DFT results

Task: estimate the HSE06 result for the (100) surface of Rh3NiB2 [C2/m] (16.4 Å film).
Answer: mean density of states in a window of roughly ±0.2 eV centred on E_F 0.502 states/eV per atom

Task: estimate the optPBE-vdW result for V4AuAsN2 [P-6m2, #187].
Answer: mean density of states in a window of roughly ±0.2 eV centred on E_F 0.812 states/eV per atom

Q: What does HSE06 give for Hf2In5 (100) [P4/mbm, #127] (15.3 Å film)?
A: The mean density of states in a window of roughly ±0.2 eV centred on E_F is 0.538 states/eV per atom.

Task: estimate the LDA result for a sheet of TiTe2 [P63mc] (1 layer).
Answer: mean density of states in a window of roughly ±0.2 eV centred on E_F 0.500 states/eV per atom

Task: estimate the r2SCAN+SOC result for Mg2Ga (10-10) [P-62m, #189] (13.4 Å film).
Answer: mean density of states in a window of roughly ±0.2 eV centred on E_F 0.273 states/eV per atom

Task: estimate the r2SCAN+D3(BJ)+SOC result for the (10-10) surface of Ti3Pd3Ge2Si [P-62m] (11.3 Å film).
Answer: mean density of states in a window of roughly ±0.2 eV centred on E_F 0.807 states/eV per atom

Task: estimate the optB86b-vdW result for SrMgIn3 (100) [I-4m2, #119] (9.3 Å film) (remark: doubtful).
Answer: mean density of states in a window of roughly ±0.2 eV centred on E_F 0.506 states/eV per atom

Q: What does MS-PBEl give for Sc3Ru2Ir (10-10) [P-3m1, #164] (3.9 Å film)?
A: The mean density of states in a window of roughly ±0.2 eV centred on E_F is 0.687 states/eV per atom.

Task: estimate the PBEsol result for a (101)-oriented slab of CaY4Pt5 (about 10 Å thick ({510} on the underlying cubic axes)).
Answer: mean density of states in a window of roughly ±0.2 eV centred on E_F 0.559 states/eV per atom

Task: estimate the LDA result for a nanosheet of zirconium ditelluride [P6_3mc, #186] (2 layers).
Answer: mean density of states in a window of roughly ±0.2 eV centred on E_F 0.319 states/eV per atom

Q: What does HSE06 give for the (110) surface of AuCuSi [F-43m] (10.1 Å film) (remark: doubtful)?
A: The mean density of states in a window of roughly ±0.2 eV centred on E_F is 0.327 states/eV per atom.

Task: estimate the PBEsol result for MoPd2Au2 (10-10) [P-3m1, #164] (4.8 Å film).
Answer: mean density of states in a window of roughly ±0.2 eV centred on E_F 0.623 states/eV per atom